Computed values

Calculations on Al2AsP in P-4m2 with RPBE (remark: doubtful: it includes the strain energy of another functional's geometry) yield an energy of mixing from AlP and AlAs in the F-43m structure of 9.048 meV/atom.